Calculated properties

## RhGaGe (Ima2, orthorhombic)
r2SCAN results
elastic constant (C11): 250 GPa
elastic constant (C12): 101 GPa
elastic constant (C13): 92.3 GPa
elastic constant (C22): 207 GPa
elastic constant (C23): 127 GPa
elastic constant (C33): 216 GPa

## Ca4Ag3Zn (Pmm2, orthorhombic)
r2SCAN results
elastic constant (C11): 43.9 GPa
elastic constant (C12): 32.5 GPa
elastic constant (C13): 26.6 GPa
elastic constant (C22): 61.3 GPa
elastic constant (C23): 30.8 GPa
elastic constant (C33): 55.7 GPa

## Si2Te3S (Cm)
r²SCAN+rVV10 results
remark: elastically unstable
elastic constant (C46): 1.1 GPa

## CaNi4GeP2 (P4/mmm, tetragonal)
r2SCAN results
elastic constant (C11): 246 GPa
elastic constant (C12): 74.9 GPa
elastic constant (C13): 97.5 GPa
elastic constant (C33): 219 GPa
elastic constant (C44): 79.3 GPa
elastic constant (C66): 25.1 GPa

## SrZr2F10 (C2/c, monoclinic)
r2SCAN results
elastic constant (C46): -5.1 GPa

## KMn(SeO4)2 (P-1)
r2SCAN results
elastic constant (C24): 3.7 GPa
elastic constant (C25): 3.3 GPa
elastic constant (C26): -16.6 GPa
elastic constant (C34): 4.2 GPa
elastic constant (C35): 5.6 GPa
elastic constant (C36): -6.1 GPa

## AuV2O6 (P-1, triclinic)
r²SCAN+U results
elastic constant (C44): 35.0 GPa
elastic constant (C55): 37.1 GPa
elastic constant (C66): 10.6 GPa
elastic constant (C14): 18.5 GPa
elastic constant (C15): -12.1 GPa
elastic constant (C16): -11.7 GPa

## Hf4NiCuP2 (Pm, monoclinic)
r2SCAN results
elastic constant (C44): 134 GPa
elastic constant (C55): 95.5 GPa
elastic constant (C66): 112 GPa
elastic constant (C15): -6.5 GPa
elastic constant (C25): 7.9 GPa
elastic constant (C35): -13.9 GPa